DFT results

compound	symmetry	case	method	result
Sc5Co2In4(100) slab	Pbam, #55	3.7 Å slab	HSE	magnetic moment per atom 0.13 μB per atom
BeZnS2(110) slab	Pmn21, #31	9.7 Å slab	GGA-PBEsol	ionization energy 5.68 eV
rhombohedral ErOF	-	-	PET-OMat-S+D3(BJ) (machine-learned potential)	atomic volume 12.7 A^3/atom
Cs4PtO4	C2/m, #12	-	GGA-PBEsol	Debye temperature from elastic constants 167.8 K